Compound  Symmetry  Theory  Magnetic moment per atom [μB/atom]
CdInI<sub>3</sub>  Pmma  optB88-vdW  0.0